Compound, Space group, Functional, Remark, Result
tetragonal CuNi5Sb2, I4/mmm, DFT (r2SCAN), -, mass per unit volume 9.701 g/cm³; mean nearest-neighbor separation 2.619 Å; a-axis length 5.299 Å; unit cell dimension c 7.321 Å; average distance d_avg from Ni to the 12 nearest atoms 2.629 Å; average distance d_avg from Cu to the 12 nearest atoms 2.629 Å
monoclinic NiCu2AgAl, Pm, DFT (r2SCAN), -, "mass per unit volume 8.061 g/cm³; mean nearest-neighbor separation 2.552 Å; a-axis length 4.613 Å; unit-cell edge length b 2.721 Å; unit cell dimension c 10.61 Å; ∠(a, c) of the conventional cell 97.20 °"
hexagonal ZrPtZn, P-62m, DFT (r2SCAN), -, mass per unit volume 11.19 g/cm³; mean nearest-neighbor separation 2.685 Å; a-axis length 7.183 Å; unit cell dimension c 3.503 Å; average distance d_avg from Zn to the 4 nearest atoms 2.631 Å
WNiIrCo, Ama2, DFT (PBEsol), -, mass per unit volume 16.41 g/cm³; mean nearest-neighbor separation 2.541 Å; a-axis length 4.211 Å; unit-cell edge length b 9.053 Å; unit cell dimension c 5.241 Å; average distance d_avg from Ir to the 12 nearest atoms 2.615 Å
triclinic Ti5SiO12, P1, DFT (PBEsol), -, mass per unit volume 2.396 g/cm³; mean nearest-neighbor separation 1.757 Å; a-axis length 5.390 Å; unit-cell edge length b 8.178 Å; unit cell dimension c 8.192 Å; average distance d_avg from Si to the 4 nearest atoms 1.632 Å
hexagonal Hf6HgBiPb, P-6, DFT (r2SCAN), -, mass per unit volume 13.82 g/cm³; mean nearest-neighbor separation 2.906 Å; a-axis length 7.803 Å; unit cell dimension c 3.844 Å; average distance d_avg from Bi to the 9 nearest atoms 3.035 Å; average distance d_avg from Pb to the 9 nearest atoms 3.021 Å
monoclinic Ta2ZnBr5Cl, Cm, r2SCAN+D3(BJ), -, "mass per unit volume 6.729 g/cm³; mean nearest-neighbor separation 2.548 Å; a-axis length 14.52 Å; unit-cell edge length b 3.519 Å; unit cell dimension c 8.943 Å; ∠(a, c) of the conventional cell 111.3 °"
monoclinic Mg4La4N4SO3, Cm, DFT (r2SCAN), -, "mass per unit volume 4.683 g/cm³; mean nearest-neighbor separation 2.136 Å; a-axis length 11.67 Å; unit-cell edge length b 7.674 Å; unit cell dimension c 8.279 Å; ∠(a, c) of the conventional cell 131.0 °"
trigonal RbK2Nb3O9, P3m1, hybrid DFT (HSE06), -, mass per unit volume 4.918 g/cm³; mean nearest-neighbor separation 2.049 Å; a-axis length 5.704 Å; unit cell dimension c 7.025 Å; average distance d_avg from K to the 12 nearest atoms 2.857 Å; average distance d_avg from Rb to the 12 nearest atoms 2.866 Å
cubic Fe2Ir2O7, Fd-3m, DFT (PBEsol), not the ground state, mass per unit volume 8.921 g/cm³; mean nearest-neighbor separation 1.989 Å; a-axis length 9.675 Å; average distance d_avg from Fe to the 8 nearest atoms 2.221 Å
V6AsP, Pm-3, DFT (r2SCAN), -, mass per unit volume 6.757 g/cm³; mean nearest-neighbor separation 2.363 Å; average distance d_avg from P to the 12 nearest atoms 2.594 Å; average distance d_avg from As to the 12 nearest atoms 2.615 Å
orthorhombic LaBiIn2O6, Pmn2_1, DFT (r2SCAN), -, mass per unit volume 8.019 g/cm³; mean nearest-neighbor separation 2.190 Å; a-axis length 8.206 Å; unit-cell edge length b 6.011 Å; unit cell dimension c 5.655 Å; average distance d_avg from La to the 8 nearest atoms 2.613 Å